DFT results

Compound & Symmetry & Method & Remark & Result \\
\hline
monoclinic LaAuOSe & P2$_{1}$, monoclinic & r2SCAN+rVV10 & - & electron effective mass along a 0.42 m₀; effective electron mass in the b direction 0.96 m₀; effective electron mass along c* 5.5 m₀ \\
monoclinic cesium lithium nickel fluoride Cs$_{2}$Li$_{2}$NiF$_{6}$ & C2/m, monoclinic & r2SCAN+U & - & Li–F nearest-neighbor distance 1.87 Å; Ni–F nearest-neighbor distance 2.00 Å; Cs–F nearest-neighbor distance 2.97 Å \\
tetragonal SrNi$_{4}$GeP$_{2}$ & P4/mmm, tetragonal & r²SCAN & - & Im ε$_{inter}$ at ħω = 0.5 eV 44; Im ε$_{inter}$ at ħω = 0.75 eV 38; Im ε$_{inter}$ at ħω = 1 eV 33; Im ε$_{inter}$ at ħω = 1.25 eV 24; Im ε$_{inter}$ at ħω = 1.5 eV 19; Im ε$_{inter}$ at ħω = 2 eV 14 \\
cubic TaRh$_{2}$Cu intermetallic & Fm$\bar{3}$m, cubic & r²SCAN & - & Rh–Cu nearest-neighbor distance 2.64 Å; Ta–Rh nearest-neighbor distance 2.64 Å \\
rhombohedral Ta$_{2}$FeCo$_{3}$ intermetallic & R$\bar{3}$m, rhombohedral & r²SCAN & - & Fe–Co nearest-neighbor distance 2.38 Å; Ta–Co nearest-neighbor distance 2.77 Å \\
monoclinic Ba$_{2}$HOAt & C2/m, monoclinic & r2SCAN+rVV10 & - & E_above_hull 0.0 meV per atom; mass density 5.76 g/cm³; formation energy with SOC -1.902 eV atom⁻¹ \\
tetragonal Ir$_{2}$CrGa intermetallic & P4/mmm, tetragonal & r²SCAN & - & volume 14 A^3/atom \\
trigonal potassium tin fluoride K$_{2}$SnF$_{6}$ & P$\bar{3}$m1, trigonal & r2SCAN shifted to the HSE06 gap & - & zero-frequency electronic refractive index 1.44; high-frequency dielectric constant 2.06; RI at 589 nm 1.44; static electronic birefringence 0.014; optical anisotropy Δn (589 nm) 0.014; reciprocal dispersive power 97 \\
orthorhombic BaYCuTe$_{2}$S & Cmcm, orthorhombic & r2SCAN+rVV10 & - & calculated energy band gap 0.8 eV \\
tetragonal potassium thallium aluminum oxide K$_{2}$TlAlO$_{4}$ & I$\bar{4}$, tetragonal & r2SCAN + spin-orbit coupling & - & SOC-induced valence-band spin splitting 22 meV; conduction band spin-splitting energy 0.00 meV \\
monoclinic Tb$_{2}$Fe$_{2}$Si$_{2}$C & C2/m, monoclinic & r²SCAN & With all its spins parallel, the crystal lies 43 meV per spin above this order in r2SCAN, which is far less than in the model. So its spins don't follow the model, and none of these values can be relied on & average spin moment per Fe atom including induced moments 1.37 Bohr magnetons \\
tetragonal yttrium manganese iron germanide Y$_{2}$Mn$_{3}$FeGe$_{4}$ & P$\bar{4}$m2, tetragonal & r²SCAN & - & PDOS(E$_{F}$) of yttrium 4d orbitals per eV per atom of Y 0.51; PDOS(E$_{F}$) of manganese 3d orbitals per eV per atom of Mn 0.60; PDOS(E$_{F}$) of iron 3d orbitals per eV per atom of Fe 0.86; PDOS(E$_{F}$) of germanium 4s orbitals per eV per atom of Ge 0.020; PDOS(E$_{F}$) of germanium 4p orbitals per eV per atom of Ge 0.15 \\